First-principles data

1. Fe3MnNi3 (space group R3m): r2SCAN+rVV10 (remark: doubtful: it includes the strain energy of another functional's geometry) formation energy per atom 0.07 eV per atom
2. CuTi5 (space group Cmmm): hybrid DFT (HSE06) (remark: doubtful: it includes the strain energy of another functional's geometry) formation energy per atom 0.09 eV per atom